amorphous Si86Ti14 oxide
functional: r2SCAN+rVV10
remark: a learned potential made the glass; the cells have voids
dielectric constant (electronic part): 2.40
zero-frequency dielectric constant: 4.59